DFT results

Calculations on nickel(II) tungstate (space group Cmmm) ((010)-layered antiferromagnetic order) with DFT (LDA) yield a net magnetic moment μ of 0.00 μB/atom.